DFT results

tetragonal Al<sub>6</sub>VTi [P4/mmm]; DFT (LDA); near-Fermi-level density of states (DOS, window half-width ≈ 0.2 eV) 0.344 states/eV per atom